Compound	System	Theory	Remark	Result
polar Pca2₁ phase of ZrO2 with 12.5 cat.% Y and 6.25 cat.% W	fully relaxed at zero stress, one Zr26Y4W2O64 special quasirandom structure, uniform switching path that exchanges the polar and spacer layers	DFT-PBEsol	not checked against measurements	ferroelectric switching barrier 22.2 meV per formula unit; total energy change on polarization reversal with the dopant configuration frozen 3.1 meV per formula unit; Ps = ΔP/2 along the c axis 48.8 μC cm⁻²
Mg-doped wurtzite ZnS with Mg on 4.17% of cation sites	stress-free, single Zn46Mg2S48 special quasirandom structure, collective polarization reversal through the hexagonal-BN-like intermediate	DFT (LDA)	not checked against measurements	ferroelectric switching barrier 346.6 meV per formula unit; total energy change on polarization reversal with the dopant configuration frozen 0.0 meV per formula unit